Computed values

Task: estimate the r2SCAN result for a (100) slab of Mg2WO5 (space group Cmcm).
Answer: specific surface energy 0.84 J/m2

Task: estimate the r2SCAN result for the (111) surface of SrW2O6 (space group C2/m).
Answer: specific surface energy 0.75 J/m2

Q: What does r2SCAN+rVV10 give for a (101) slab of Sc3Ag4Zn2 (space group Cccm)?
A: The specific surface energy is 1.37 J/m2.

Q: What does r2SCAN give for a (010) slab of monoclinic wolframite scandium niobate?
A: The specific surface energy is 0.96 J/m2.

Q: What does r2SCAN give for the (10-17) surface of Mn2FeTaO6 (space group R3)?
A: The specific surface energy is 0.99 J/m2.

Task: estimate the r2SCAN+U result for the (0001) surface of Mn4Ta2O9 (space group P-3c1).
Answer: specific surface energy 0.88 J/m2

Q: What does r2SCAN give for a (110) slab of Rb2Sb4O11 (space group C2/m)?
A: The specific surface energy is 0.88 J/m2.

Task: estimate the r2SCAN result for the (010) surface of MgAg5 (space group Cmmm).
Answer: specific surface energy 1.01 J/m2

Task: estimate the r2SCAN result for a (001) slab of Sc4O5 (space group I4/m).
Answer: specific surface energy 1.10 J/m2

Q: What does r2SCAN give for the (10-1) surface of KCuMnSe3 (space group P21/m)?
A: The specific surface energy is 0.32 J/m2.

Q: What does r2SCAN give for the (101) surface of RuCu2Al7 (space group P4/mnc)?
A: The specific surface energy is 1.42 J/m2.

Task: estimate the r2SCAN+rVV10 result for a (101) slab of Ba2Ag2Sn (space group C2/c).
Answer: specific surface energy 0.70 J/m2